First-principles data

r2SCAN+rVV10 run on BiScO4 (P2/c) finished: average volume per atom = 12.5 Å^3/atom
perturbation theory (r2SCAN) run on In2SiTe (I-42d) finished: high-frequency dielectric constant used as input to AMSET = 11.8
HSE06 run on NdP3O9 (C2221) (remark: 4f levels left out) finished: calculated electronic band gap = 7.54 eV
r2SCAN run on SnN2 (Pa-3), (2 0 1)-oriented surface finished: surface energy = 1.89 J/m^2
r2SCAN run on K3I2Br (P-3m1) finished: compression modulus = 13 GPa
r2SCAN+rVV10 run on In5As3S3 (Cm) finished: average volume per atom = 27.5 Å^3/atom
r2SCAN run on V3Si (P42/n) finished: ratio of the second-largest to the largest principal plasma energy = 0.79, solar absorption efficiency of a flat surface = 40 %, visible light transmission (VLT) at 10 nm film thickness = 18.3 %, plasmonic figure of merit −ε′/ε″ at 555 nm = 0.00, power reflection coefficient at 555 nm = 56 %, difference in reflectivity between polarization directions at a wavelength of 555 nm = 4 points
r2SCAN run on Ti3Ag2 (I4/mmm) finished: RMS Fermi velocity vF,rms = 2.17 10⁵ m/s, plasma frequency ωp along a = 2.47 eV, intraband plasma frequency for b-axis polarisation = 2.47 eV, Drude plasma frequency for E ∥ c = 1.90 eV